crystal	space group	case	theory	remark	formation energy [eV]
YAl2N3	P-3m1	neutral Y vacancy, 24-atom cell, from the pure elements	PET-OMat-S (machine-learned potential)	-	6.06
InAlN2	R-3m	neutral In-on-Al antisite, 28-atom cell, from the pure elements	WC	doubtful: it includes the strain energy of another functional's geometry	3.61